Simulation summary

monoclinic Nb1 P2 Ta1 [Cm, no. 8], neutral tantalum vacancy (site 3 of 3), 36-atom cell by r²SCAN -> average outward displacement of the defect's nearest neighbors -0.025 Å, maximum atomic displacement in the host lattice 0.077 Å
triclinic Al1 As3 Ga2 [P1, no. 1], neutral gallium on the aluminum site (site 1 of 2), 24-atom cell by GGA-PBEsol -> average outward displacement of the defect's nearest neighbors 0.006 Å, maximum atomic displacement in the host lattice 0.007 Å
WNbS2Se2 [P-6m2], neutral Nb-on-W antisite, 24-atom cell by PBE+D3(BJ) -> average outward displacement of the defect's nearest neighbors 0.029 Å, maximum atomic displacement in the host lattice 0.032 Å
orthorhombic Mg1 O2 Zn1 [Cmmm, no. 65], neutral zinc vacancy, 32-atom cell by GGA-PBE -> average outward displacement of the defect's nearest neighbors 0.251 Å, maximum atomic displacement in the host lattice 0.321 Å
Ge3Si11 [Cm], neutral Si vacancy (site 10 of 11), 56-atom cell by r²SCAN -> average outward displacement of the defect's nearest neighbors -0.221 Å, maximum atomic displacement in the host lattice 0.414 Å
orthorhombic As2 Ge1 K2 [Ibam, no. 72], neutral arsenic vacancy, 30-atom cell by r²SCAN -> average outward displacement of the defect's nearest neighbors -0.103 Å, maximum atomic displacement in the host lattice 0.312 Å
trigonal Al2 N1 P1 [P3m1, no. 156], neutral aluminum on the phosphorus site, 36-atom cell by GGA-PBE -> average outward displacement of the defect's nearest neighbors 0.030 Å, maximum atomic displacement in the host lattice 0.455 Å
tetragonal C1 N2 Zr3 [I4/mmm, no. 139], neutral nitrogen vacancy, 30-atom cell by r²SCAN -> average outward displacement of the defect's nearest neighbors 0.077 Å, maximum atomic displacement in the host lattice 0.093 Å
cubic double perovskite Ba2MgWO6, neutral oxygen vacancy, 30-atom cell by GGA-PBEsol -> average outward displacement of the defect's nearest neighbors 0.033 Å, maximum atomic displacement in the host lattice 0.094 Å
GeSiO4 [I-4], neutral Si vacancy, 30-atom cell by GGA-PBE -> average outward displacement of the defect's nearest neighbors -0.252 Å, maximum atomic displacement in the host lattice 0.949 Å
monoclinic Ge1 O8 Sn3 [P2/m, no. 10], neutral tin on the germanium site, 48-atom cell by GGA-PBEsol -> average outward displacement of the defect's nearest neighbors 0.120 Å, maximum atomic displacement in the host lattice 0.126 Å
wurtzite SiC, neutral silicon on the carbon site, 36-atom cell by GGA-PBEsol -> average outward displacement of the defect's nearest neighbors 0.255 Å, maximum atomic displacement in the host lattice 0.274 Å
triclinic Bi1 S3 Sb1 [P-1, no. 2], neutral antimony vacancy, 30-atom cell by PBE+D3(BJ) -> average outward displacement of the defect's nearest neighbors 0.101 Å, maximum atomic displacement in the host lattice 0.287 Å
B2 AgY, neutral yttrium on the silver site, 32-atom cell by r²SCAN -> average outward displacement of the defect's nearest neighbors 0.146 Å, maximum atomic displacement in the host lattice 0.176 Å
cubic Laves phase CaPt2, neutral calcium vacancy, 24-atom cell by GGA-PBE -> average outward displacement of the defect's nearest neighbors -0.047 Å, maximum atomic displacement in the host lattice 0.341 Å
rhombohedral Mo1 S2 Se2 Ta1 [R3m, no. 160], neutral selenium vacancy (next to 3 Ta), 24-atom cell by r2SCAN+D3(BJ) -> average outward displacement of the defect's nearest neighbors 0.169 Å, maximum atomic displacement in the host lattice 0.407 Å
triclinic Pt5 S2 Se8 [P1, no. 1], neutral sulfur vacancy (site 2 of 2), 30-atom cell by rVV10 -> average outward displacement of the defect's nearest neighbors 0.013 Å, maximum atomic displacement in the host lattice 0.118 Å
orthorhombic Mo1 Te4 W1 [Pmma, no. 51], neutral tellurium on the molybdenum site, 24-atom cell by rev-vdW-DF2 -> average outward displacement of the defect's nearest neighbors 0.316 Å, maximum atomic displacement in the host lattice 0.483 Å
orthorhombic Co1 Ni3 Si8 [Cmmm, no. 65], neutral silicon vacancy (next to 4 Ni), 24-atom cell by GGA-PBEsol -> average outward displacement of the defect's nearest neighbors 0.033 Å, maximum atomic displacement in the host lattice 0.059 Å
Ga2SeS [P-6m2], neutral S-on-Se antisite, 32-atom cell by PBE+D3(BJ) -> average outward displacement of the defect's nearest neighbors -0.031 Å, maximum atomic displacement in the host lattice 0.031 Å
hexagonal InGaO3 [P63/mmc, no. 194], neutral gallium vacancy, 30-atom cell by GGA-PBEsol -> average outward displacement of the defect's nearest neighbors 0.111 Å, maximum atomic displacement in the host lattice 0.119 Å
monoclinic Ge1 N8 Si5 [Pm, no. 6], neutral nitrogen vacancy (site 5 of 8), 28-atom cell by GGA-PBEsol -> average outward displacement of the defect's nearest neighbors -0.092 Å, maximum atomic displacement in the host lattice 0.194 Å
monoclinic Al3 Ga2 Sb5 [Cm, no. 8], neutral gallium on the aluminum site (site 1 of 3), 30-atom cell by r²SCAN -> average outward displacement of the defect's nearest neighbors -0.011 Å, maximum atomic displacement in the host lattice 0.011 Å
Mo2GaC MAX phase [P63/mmc, no. 194], neutral gallium on the molybdenum site, 32-atom cell by GGA-PBEsol -> average outward displacement of the defect's nearest neighbors -0.041 Å, maximum atomic displacement in the host lattice 0.095 Å